DFT results

When CdCsLiTe₂ (Cccm) is calculated with r2SCAN+rVV10, the enthalpy of formation is -1.06 eV atom⁻¹.